Simulation summary

optB86b-vdW predicts that the FrPbSb(110) surface [C2/m, no. 12] (8.6 Å film) (remark: doubtful: it includes the strain energy of another functional's geometry) has an E_surf of 0.4 J/m^2. r²SCAN gives Zr6V5BiC2 [Cm, no. 8] (close pair) (remark: doubtful: the cells may differ in a second way, such as a distortion that only some of them made, so their differences needn't come from the stated change) a density of states within about 0.4 eV of the Fermi energy of 0.965 states/eV per atom. HSE06 predicts that the ε-W2C(11-20) surface (10.4 Å film) has a density of states within about 0.2 eV of the Fermi energy of 0.417 states/eV per atom. HSE06 predicts that the (11-20) surface of Pb2SnSTe2 [P-3m1] (8.8 Å film) has a computed lowest direct bandgap of 1.383 eV.